Calculations on the reaction O-Si(NMe2)3* + H2O → O-Si(NMe2)2(OH)* + HNMe2 (co-reactant's ligand exchange; following O-H* + Si(NMe2)4 → O-Si(NMe2)3* + HNMe2; the grafted Si is bonded to one O of the surface) on α-cristobalite SiO2(101) at a hydroxyl coverage of 4.9 nm⁻² (one OH per silanol Si) (1.63 nm² cell) with transition-state theory on rev-vdW-DF2//r2SCAN+rVV10 (remark: r2SCAN+rVV10 missed its lab check on barriers) yield a log10 of the gas-surface reaction rate per available site (s⁻¹) at a reactant partial pressure of 1 Torr and 100 °C of -5.7, a log10 of the gas-surface reaction rate per available site (s⁻¹) at a reactant partial pressure of 1 Torr and 200 °C of -4.3, a log10 of the gas-surface reaction rate per available site (s⁻¹) at a reactant partial pressure of 1 Torr and 300 °C of -3.4, a log10 of the gas-surface reaction rate per available site (s⁻¹) at a reactant partial pressure of 1 Torr and 400 °C of -2.8, a base-10 logarithm of the forward reaction rate constant (s⁻¹) from the adsorbed complex at 100 °C of -3.1 and a base-10 logarithm of the forward reaction rate constant (s⁻¹) from the adsorbed complex at 200 °C of 0.0.